Calculations on an O-vacancy defect with NH added, near the a-SiO₂/a-InGaZnO₄ heterointerface (depth in a-SiO₂ = 0.3 Å, relative to interface 1) with HISS (remark: one site in one model; a nearby site is lower; a lower state of another sort isn't counted; the passivant doesn't stay bonded at the defect; includes a wider rearrangement of the stack; an unsure charge correction; not checked against measurements) yield a binding energy (positive if bound) relative to a free NH radical (Fermi level at the VBM of amorphous InGaZnO4) of 9.96 eV.

With HSE, we obtain for an O vacancy with added NH near the interface of monoclinic HfO₂(001) on amorphous SiO₂ (depth in a-SiO₂ = 2.0 Å, relative to interface 1) (remark: one site in one model; not checked against measurements) a binding energy (positive if bound) relative to a free NH radical (charge +2 before and after) of 1.66 eV, a binding energy (positive if bound) relative to a free NH radical (charge +1 before and after) of 4.29 eV and a binding energy (positive if bound) relative to a free NH radical (Fermi level at mid-gap of monoclinic HfO2) of 3.80 eV.

Calculations on an O vacancy with added NH near the interface of amorphous SiO2 on β-Ga2O3(-201) (1.0 Å into the β-Ga2O3 from interface 1) with HISS (remark: one site in one model; the passivant doesn't stay bonded at the defect; not checked against measurements) yield a binding energy (positive if bound) relative to a free NH radical (charge +1 before and after) of 4.92 eV and a binding energy (positive if bound) relative to a free NH radical (Fermi level at the VBM of β-Ga2O3) of 1.63 eV.

Calculations on a regular Si-Si bond with added NH near the interface of SiO2 on Si0.5Ge0.5(001) strained to Si (distance from interface 1 into the Si₀.₅Ge₀.₅: 1.6 Å) with HSE (remark: one site in one model; a lower structure may be missing; not checked against measurements) yield a binding energy (positive if bound) relative to a free NH radical (charge 0 before and after) of 4.71 eV, a binding energy (positive if bound) relative to a free NH radical (Fermi level at the VBM of Si0.5Ge0.5) of 4.71 eV, a binding energy (positive if bound) relative to a free NH radical (Fermi level at mid-gap of Si0.5Ge0.5) of 4.71 eV and a binding energy (positive if bound) relative to a free NH radical (Fermi level at the CBM of Si0.5Ge0.5) of 4.71 eV.